Computed values

CaAg [Cmcm], (100) surface, 4.1 Å film by PBE+D3(BJ) (remark: doubtful) -> density of states within about 0.2 eV of the Fermi energy 0.319 states/eV per atom
PtSeTe [Cm, no. 8], (010) surface plane, t_film = 5.9 Å by rev-vdW-DF2 -> density of states within about 0.2 eV of the Fermi energy 0.444 states/eV per atom
tungsten aluminum nitride (WAlN2) [P3m1, no. 156] by PBE -> density of states within about 0.2 eV of the Fermi energy 0.684 states/eV per atom, average Fermi velocity 2.377 10⁵ m/s
TiPtSi2 [Pmn21] by PBE -> density of states within about 0.2 eV of the Fermi energy 0.351 states/eV per atom
nickel, (111) surface plane, t_film = 5.9 Å by revPBE -> density of states within about 0.2 eV of the Fermi energy 1.701 states/eV per atom, near-EF spin polarization -81.95 %, maximum local spin moment 0.771 Bohr magnetons
elemental iron, (111) film, about 8 Å thick, with manganese in place of the outermost iron by PBEsol (remark: doubtful) -> density of states within about 0.2 eV of the Fermi energy 1.347 states/eV per atom
TiTaW2 [Cmm2], (010) surface, 6.8 Å film by PBE -> density of states within about 0.2 eV of the Fermi energy 1.226 states/eV per atom
FePtNi2 [Pmmm], (110) surface, 8.4 Å film by LDA -> density of states within about 0.2 eV of the Fermi energy 1.204 states/eV per atom, near-EF spin polarization -54.75 %, maximum local spin moment 2.896 Bohr magnetons
hafnium cobalt silicide (HfCo2Si) [P4/mmm, no. 123], (110) surface plane, t_film = 7.9 Å by PBE -> density of states within about 0.2 eV of the Fermi energy 0.649 states/eV per atom
vulcanite (CuTe) [Pmmn], sheet, 3 layers by PBE+D3(BJ) -> density of states within about 0.2 eV of the Fermi energy 0.351 states/eV per atom
Nb4CN2 [I4/mmm], (100) surface, 8.9 Å film by r2SCAN -> density of states within about 0.2 eV of the Fermi energy 0.478 states/eV per atom
ZrNbCN [P3m1] by PBE -> density of states within about 0.2 eV of the Fermi energy 0.195 states/eV per atom
Mg3Cd [Pm-3m], (111) surface, 7.5 Å film by r2SCAN (remark: doubtful) -> density of states within about 0.2 eV of the Fermi energy 0.480 states/eV per atom
iron palladium [R-3m, no. 166] by PBE -> density of states within about 0.2 eV of the Fermi energy 0.936 states/eV per atom, average Fermi velocity 3.625 10⁵ m/s, near-EF spin polarization -69.98 %, maximum local spin moment 3.008 Bohr magnetons; vs experiment: FePd (P4/mmm): ordered moment 2.9 μB (for Fe, neutron diffraction)
hafnium titanium nitride (Hf2TiN3) [Immm, no. 71] by PBEsol -> density of states within about 0.2 eV of the Fermi energy 0.369 states/eV per atom
ruthenium iridium silicide (RuIrSi2) [P4/mmm, no. 123] by PBEsol -> density of states within about 0.2 eV of the Fermi energy 0.659 states/eV per atom, average Fermi velocity 3.476 10⁵ m/s